First-principles data

cubic NbRuV₂ in Fm-3m, cubic | DFT (r2SCAN) | free-carrier plasma energy without interband screening: 6.11 eV | lowest plasmon energy: 10.90 eV | −Re(ε)/Im(ε) at a wavelength of 633 nm: 0.16 | solar absorptance of an opaque sample: 30 % | luminous transmittance of a 10 nm thick film: 11 % | mean imaginary part of the interband dielectric function from 800 to 2500 nm: 69
tetragonal Cu₈Si in I4/mmm, tetragonal | DFT (r2SCAN) | free-carrier plasma energy without interband screening: 7.49 eV | smallest principal Drude plasma energy ħω_p: 7.27 eV | −Re(ε)/Im(ε) at a wavelength of 633 nm: 2.3 | solar absorptance of an opaque sample: 21 % | luminous transmittance of a 10 nm thick film: 43 % | mean imaginary part of the interband dielectric function from 800 to 2500 nm: 37
Ba2Rh4InSn in P-3m1 | DFT (r2SCAN) | free-carrier plasma energy without interband screening: 3.07 eV | smallest principal Drude plasma energy ħω_p: 0.56 eV | lowest plasmon energy: 10.24 eV | solar absorptance of an opaque sample: 45 % | luminous transmittance of a 10 nm thick film: 37 % | width of the photon-energy range with hyperbolic dispersion: 0.00 eV
hexagonal AuGaPd in P-62m, hexagonal | DFT (r2SCAN) | free-carrier plasma energy without interband screening: 5.74 eV | smallest principal Drude plasma energy ħω_p: 5.47 eV | −Re(ε)/Im(ε) at a wavelength of 633 nm: 0.14 | solar absorptance of an opaque sample: 38 % | luminous transmittance of a 10 nm thick film: 18 % | width of the photon-energy range with hyperbolic dispersion: 0.00 eV
tetragonal Ge₄Ni₁₅Ti in P4/mmm, tetragonal | DFT (r2SCAN) | free-carrier plasma energy without interband screening: 1.77 eV | smallest principal Drude plasma energy ħω_p: 1.41 eV | lowest plasmon energy: 17.79 eV | −Re(ε)/Im(ε) at a wavelength of 633 nm: 0.47 | solar absorptance of an opaque sample: 34 % | luminous transmittance of a 10 nm thick film: 18 %
tetragonal Au₃Ba₂GeIn₄ in P-4m2, tetragonal | DFT (r2SCAN) | free-carrier plasma energy without interband screening: 3.68 eV | smallest principal Drude plasma energy ħω_p: 2.08 eV | lowest plasmon energy: 10.43 eV | −Re(ε)/Im(ε) at a wavelength of 633 nm: 0.47 | solar absorptance of an opaque sample: 37 % | luminous transmittance of a 10 nm thick film: 30 %
orthorhombic Ga₂PdRh₃ in Pmc2₁, orthorhombic | DFT (r2SCAN) | free-carrier plasma energy without interband screening: 2.58 eV | smallest principal Drude plasma energy ħω_p: 2.17 eV | lowest plasmon energy: 19.56 eV | −Re(ε)/Im(ε) at a wavelength of 633 nm: 0.37 | solar absorptance of an opaque sample: 34 % | luminous transmittance of a 10 nm thick film: 19 %
rhombohedral Cu₃Pt₃Ti₂ in R32, rhombohedral | DFT (r2SCAN) | free-carrier plasma energy without interband screening: 3.09 eV | smallest principal Drude plasma energy ħω_p: 2.58 eV | lowest plasmon energy: 11.24 eV | solar absorptance of an opaque sample: 47 % | luminous transmittance of a 10 nm thick film: 19 % | width of the photon-energy range with hyperbolic dispersion: 0.00 eV
monoclinic Ca₂Ga₃Pd in Cm, monoclinic | DFT (r2SCAN) | free-carrier plasma energy without interband screening: 4.00 eV | smallest principal Drude plasma energy ħω_p: 2.92 eV | lowest plasmon energy: 12.77 eV | −Re(ε)/Im(ε) at a wavelength of 633 nm: 0.19 | solar absorptance of an opaque sample: 40 % | luminous transmittance of a 10 nm thick film: 23 %
La3YPd12 in P4/mmm | DFT (r2SCAN) | free-carrier plasma energy without interband screening: 4.24 eV | lowest plasmon energy: 1.06 eV | width of the transparency window above the plasmon: 0.41 eV | solar absorptance of an opaque sample: 52 % | luminous transmittance of a 10 nm thick film: 18 % | width of the photon-energy range with hyperbolic dispersion: 0.00 eV
tetragonal Ga₂In₂Sn in P4/mbm, tetragonal | DFT (r2SCAN) | free-carrier plasma energy without interband screening: 7.74 eV | smallest principal Drude plasma energy ħω_p: 6.96 eV | lowest plasmon energy: 12.29 eV | −Re(ε)/Im(ε) at a wavelength of 633 nm: 1.8 | solar absorptance of an opaque sample: 12 % | luminous transmittance of a 10 nm thick film: 11 %
MgZn2Al2 in I4/mmm | DFT (r2SCAN) | free-carrier plasma energy without interband screening: 7.12 eV | smallest principal Drude plasma energy ħω_p: 4.41 eV | lowest plasmon energy: 13.25 eV | solar absorptance of an opaque sample: 30 % | luminous transmittance of a 10 nm thick film: 7 % | width of the photon-energy range with hyperbolic dispersion: 0.46 eV
orthorhombic ordered LaMg₀.₂₅Zn₀.₇₅ in Pmmm, orthorhombic | DFT (r2SCAN) | free-carrier plasma energy without interband screening: 3.70 eV | smallest principal Drude plasma energy ħω_p: 3.53 eV | lowest plasmon energy: 11.43 eV | −Re(ε)/Im(ε) at a wavelength of 633 nm: 0.18 | solar absorptance of an opaque sample: 38 % | luminous transmittance of a 10 nm thick film: 22 %
SrNiGeSi2 in I4mm | DFT (r2SCAN) | free-carrier plasma energy without interband screening: 4.62 eV | smallest principal Drude plasma energy ħω_p: 3.55 eV | lowest plasmon energy: 15.46 eV | solar absorptance of an opaque sample: 42 % | luminous transmittance of a 10 nm thick film: 23 % | width of the photon-energy range with hyperbolic dispersion: 0.00 eV
hexagonal Mg₆Sc₂Y in P6/mmm, hexagonal | DFT (r2SCAN) | free-carrier plasma energy without interband screening: 4.28 eV | smallest principal Drude plasma energy ħω_p: 3.72 eV | lowest plasmon energy: 11.83 eV | −Re(ε)/Im(ε) at a wavelength of 633 nm: 0.79 | solar absorptance of an opaque sample: 34 % | luminous transmittance of a 10 nm thick film: 37 %
monoclinic La₆P₂Se₃Sn in C2/m, monoclinic | r²SCAN+rVV10 | free-carrier plasma energy without interband screening: 3.25 eV | smallest principal Drude plasma energy ħω_p: 3.03 eV | lowest plasmon energy: 12.12 eV | solar absorptance of an opaque sample: 66 % | luminous transmittance of a 10 nm thick film: 59 % | width of the photon-energy range with hyperbolic dispersion: 0.00 eV
orthorhombic PdYZn₂ in Cmcm, orthorhombic | DFT (r2SCAN) | free-carrier plasma energy without interband screening: 4.57 eV | smallest principal Drude plasma energy ħω_p: 3.53 eV | lowest plasmon energy: 4.79 eV | width of the transparency window above the plasmon: 0.00 eV | −Re(ε)/Im(ε) at a wavelength of 633 nm: 0.66 | solar absorptance of an opaque sample: 34 %
tetragonal MnNi₈ in I4/mmm, tetragonal | DFT (r2SCAN) | free-carrier plasma energy without interband screening: 5.91 eV | lowest plasmon energy: 11.77 eV | −Re(ε)/Im(ε) at a wavelength of 633 nm: 0.23 | solar absorptance of an opaque sample: 32 % | luminous transmittance of a 10 nm thick film: 17 % | width of the photon-energy range with hyperbolic dispersion: 0.00 eV
rhombohedral Rh₄Sc₃ in R-3, rhombohedral | DFT (r2SCAN) | free-carrier plasma energy without interband screening: 2.82 eV | smallest principal Drude plasma energy ħω_p: 2.75 eV | lowest plasmon energy: 10.53 eV | −Re(ε)/Im(ε) at a wavelength of 633 nm: 0.31 | solar absorptance of an opaque sample: 41 % | luminous transmittance of a 10 nm thick film: 30 %
monoclinic Al₃Ca₂Ir₂ in C2/m, monoclinic | DFT (r2SCAN) | free-carrier plasma energy without interband screening: 3.57 eV | smallest principal Drude plasma energy ħω_p: 2.36 eV | lowest plasmon energy: 15.24 eV | −Re(ε)/Im(ε) at a wavelength of 633 nm: 0.39 | solar absorptance of an opaque sample: 44 % | luminous transmittance of a 10 nm thick film: 39 %
rhombohedral Al₃Rh₄Zr in R-3m, rhombohedral | DFT (r2SCAN) | free-carrier plasma energy without interband screening: 3.76 eV | smallest principal Drude plasma energy ħω_p: 3.19 eV | lowest plasmon energy: 18.86 eV | solar absorptance of an opaque sample: 51 % | luminous transmittance of a 10 nm thick film: 28 % | width of the photon-energy range with hyperbolic dispersion: 0.00 eV
Li2ZnGe in P63/mmc | DFT (r2SCAN) | free-carrier plasma energy without interband screening: 2.72 eV | smallest principal Drude plasma energy ħω_p: 1.60 eV | lowest plasmon energy: 0.85 eV | width of the transparency window above the plasmon: 0.00 eV | solar absorptance of an opaque sample: 61 % | luminous transmittance of a 10 nm thick film: 30 %
trigonal N₃YZr₂ in P-3m1, trigonal | DFT (r2SCAN) | free-carrier plasma energy without interband screening: 6.19 eV | smallest principal Drude plasma energy ħω_p: 5.40 eV | lowest plasmon energy: 2.62 eV | width of the transparency window above the plasmon: 0.11 eV | −Re(ε)/Im(ε) at a wavelength of 633 nm: 4.2 | solar absorptance of an opaque sample: 24 %
BaAgAu4In2 in R-3m | DFT (r2SCAN) | free-carrier plasma energy without interband screening: 5.24 eV | smallest principal Drude plasma energy ħω_p: 2.26 eV | lowest plasmon energy: 10.27 eV | −Re(ε)/Im(ε) at a wavelength of 633 nm: 0.38 | solar absorptance of an opaque sample: 32 % | luminous transmittance of a 10 nm thick film: 21 %